First-principles data

At the hybrid DFT (HSE06) level, a complex of F incorporated on the C sublattice and a Si antisite on the C site in 4H-SiC (4H polytype, charge 0, spin 1/2, on the quasi-cubic site of C and the quasi-cubic site of C, about C1 symmetry, nucleus: F with 1 Si at 1.62 Å, part of the defect, 2.19 Å from the atom with the most spin) shows a Voronoi spin population of the atom of 0.063 electrons, a Ns↑ − Ns↓ in the atom's PAW sphere of 0.005 electrons and a net p-electron spin within the atom's projector augmented-wave sphere of 0.019 electrons.
At the DD-PBE0 on HSE06 geometries level, Ba on Hf's site next to Ti on Hf's site in monoclinic HfO2 (P21/c) (charge -1, spin 1/2, about C1 symmetry, nucleus: Hf with 7 O at 1.98 to 2.31 Å, 2.23 Å from the atom with the most spin) (remark: this charge is never the stable one) shows a Voronoi spin population of the atom of -0.012 electrons.